[DFT-r2SCAN] ruthenia (P4₂/mnm, No. 136), rutile-type structure, uniaxial tension along [001], other stresses relaxed (remark: past the first instability in r2SCAN): volumetric strain at a tensile strain of 15% = 7.0 %, volumetric strain at a tensile strain of 17.5% = 8.8 %, volumetric strain at a tensile strain of 20% = 10.5 %, volumetric strain at a tensile strain of 21.2% = 11.3 %, volumetric strain at a tensile strain of 22.5% = 12.3 %, volumetric strain at a tensile strain of 23.8% = 13.0 %
[TASK] nitrogen interstitial close to the SiO₂/Si₃N₄ interface, amorphous SiO₂ layer, 1.2 Å away from interface 1, bonded to 1 nitrogen when the charge is +3 and to 3 silicon when it is -3 (remark: one site in one model; one charge is only metastable; its rebonding leaves an atom further out short of a bond; the defect moves or rebonds away from this site; not converged with the cell's size; its depth differs with its charge; the same calculation in HSE06 missed its lab check): (+2/+1) charge transition level above the VBM of amorphous Si₃N₄ = -0.21 eV
[LAK on r2SCAN geometries] amorphous In-Ga-Zn oxide (In:Ga:Zn = 3:2:1), Zn atom (bonded to 5 O at 1.92 to 2.37 Å), defect-free, quenched sample 8 (remark: such values missed their lab check; a learned potential made the glass): electric quadrupole interaction constant C_Q(⁶⁷Zn) = 14.3 MHz
[B3LYP-D4/C-PCM] the second transition state in the aqueous cleavage of the B-O bond of BF2-OSi(OH)3 (a cluster model of borosilicate glass) by two HF, 3 further explicit waters, etchant at 1 mol/L, its parts already together, associative path; at this point: 2 H transfers: r(B–O_leaving) = 1.504 angstrom, imaginary-mode frequency ν_i (magnitude) = 230 cm^-1
[DD-r2SCAN] elemental silicon, complex of a substitutional Se dopant and the Cl interstitial, global-minimum configuration found for each charge state: V_rel (q = 0) = 22.0 Å^3, biaxial strain coefficient of the defect formation energy ((001) plane, tensile positive), lowest value over all orientations, charge state 0 = -194 meV/%, largest (most positive or least negative) strain derivative of the formation energy among defect orientations, (001) biaxial tension, q = 0 = -162 meV/%, strain derivative of the defect formation energy for uniaxial stress along [110] (tensile strain positive), charge state 0, minimum over defect orientations = -196 meV/%, strain sensitivity of the defect formation energy under [110] uniaxial tensile stress, signed maximum over orientations (q = 0) = 15 meV/%
[DFT-r2SCAN] zircon-type ZrSiO₄, complex of a substitutional F impurity at the O site and a vacant O site, global-minimum configuration found for each charge state (remark: not checked against measurements): V_rel (q = +1, E_F = VBM) = -2.7 Å^3, ΔV_rel (q = +1, E_F = E_C) = 1.8 Å^3, slope of defect formation energy vs. (001) biaxial tensile strain, charge state +1, Fermi level at VBM = 32 meV/%, strain derivative of the defect formation energy for uniaxial stress along [100] (tensile strain positive), charge state +1, E_F at the VBM, minimum over defect orientations = -18 meV/%, strain coefficient of the formation energy (tension positive) for uniaxial loading along [100] with free lateral relaxation, most positive over orientations, charge +1, Fermi level at E_V = 49 meV/%
[DFT-PBEsol] perovskite SrZrO3 with 1 Nb for Zr and 1 N for O in 8 formula units, lowest arrangement found, stress-free, space group P1, pseudocubic axes a ≤ b ≤ c (remark: not checked against measurements; includes local shifts around the defects): mean polar displacement Δ_Zr along a = 0.003 angstrom, mean polar off-centring of zirconium along the b axis = 0.003 angstrom, mean polar displacement Δ_Zr along c = 0.017 angstrom
[LC-ωPBE] a Ge dangling bond (backed by two Si and one Ge) near the interface of SiO2 on relaxed Si0.5Ge0.5(001), 0.5 Å into the Si0.5Ge0.5 from interface 2, total charge 0, reaction: Ge• + H2 → Ge-H + H (remark: one path at one site in one model; the same calculation in HSE06 missed its lab check): total-energy change from separated reactants to separated products = 1.09 eV